| compound | system | functional | remark | E_des of the gaseous product [eV] |
|---|---|---|---|---|
| low-cristobalite SiO2(101) with 4.9 F per nm² | etch step (*O)SiF3 + Cl(g) → *O• + SiClF3(g) (Cl• breaking the last Si-O back bond, from the Si side; once the site has reacted with 2 HF), 1.63 nm² cell | r²SCAN+rVV10 | not checked against measurements | 0.43 |